Crystal; Space group; Theory; Remark; Result; experiment
tetragonal ScPt2Ag; I4/mmm, no. 139; PET-MAD-S 1.6 (machine-learned potential); -; K0 154 GPa; -
monoclinic Sn2SeS; Pm, no. 6; DFT-LDA; doubtful; ΔH_mix relative to SnS (P21/m) and SnSe (P21/m) 8.914 meV atom⁻¹; -
hexagonal BaCuGa; P-6m2, no. 187; r2SCAN meta-GGA; -; calculated VBM–CBM gap 0.00 eV; -
triclinic SnC2N2Se2; P-1, no. 2; r2SCAN+rVV10; -; calculated min. direct gap 2.434 eV; -
orthorhombic Y4SbS3; Cmmm, no. 65; HISS; -; density of states N(E) averaged over approximately EF ± 0.2 eV 0.324 states/eV per atom; -
trigonal Mg3Zn5S8; P3m1, no. 156; HSE06 hybrid DFT; -; calculated min. direct gap 3.528 eV; -
monoclinic BeZnCd4S6; Cm, no. 8; HSE12s+SOC; -; calculated min. direct gap 2.822 eV; -
MgCu2HfTe4; I-42m; PET-OMat-S (machine-learned potential); -; min. optical phonon freq. at Γ (imag. as negative) 41.22 1/cm; -
ScTi2InC; P4/mmm; PBEsol+DMFT; -; "maximum long-time d-shell magnetic moment in the paramagnetic phase 0.203 μB; largest instantaneous d-shell moment m_inst 1.605 μB; quasiparticle mass enhancement 1/Z 1.212"; -
tetragonal TaZrN; P4/nmm, no. 129; DFT (PBEsol); without LO-TO splitting; highest-frequency Γ mode without LO–TO splitting 517 1/cm; -
orthorhombic Hf2TiRu3Fe3Sn3; Imm2, no. 44; SevenNet-0 (machine-learned potential); -; formation energy -0.40 eV/atom; -
GaSb; R-3m; HSE06 hybrid DFT; doubtful; calculated VBM–CBM gap 0.48 eV; GaSb (F-43m): band gap = 0.67 eV (298 K)